DFT results

- a-InGaZnO<sub>4</sub> with interstitial O, at a site where it rests at charge 0 as a peroxide ion, with O bonded to Ga at 1.99 Å, Zn at 2.06 Å, In at 2.30 Å, and O bonded to Zn at 1.99 Å, Zn at 2.20 Å: hybrid DFT (HSE06) (remark: a learned potential made the glass; not checked against measurements, and a related check on crystals missed; a single hole may be bound too weakly; one site in one model) effective correlation energy U -0.53 eV
- SiO<sub>2</sub>/4H-SiC(11-20) interface with one nearby C atom replaced by Si, 4H-SiC side of interface 2, depth 3.7 Å, site with 4 Si neighbors: HISS (remark: one site in one model; includes a wider rearrangement of the stack; not converged with the cell's size; its depth differs with its charge; the same calculation in HSE06 missed its lab check) effective U for charge state +3 0.08 eV, effective U for charge state +2 1.35 eV, effective U for charge state +1 -1.29 eV